Calculations on tetragonal Ga₂SeSi (I-42d, #122) with DFT (LDA) yield a hole mass (harmonic mean over directions) of 0.145 m_e. With r²SCAN+rVV10, we obtain for trigonal PtS₈SnTi₂ (P3m1, #156) a hole mass (harmonic mean over directions) of 2.044 m_e. Calculations on monoclinic BrClIn₂Te₂ (Cm, #8) with DFT (LDA) yield a hole mass (harmonic mean over directions) of 0.774 m_e. With LAK, we obtain for gamma-lead tetragermanate (+1.2% uniaxial strain along [100]) (remark: doubtful) a hole mass (harmonic mean over directions) of 3.130 m_e.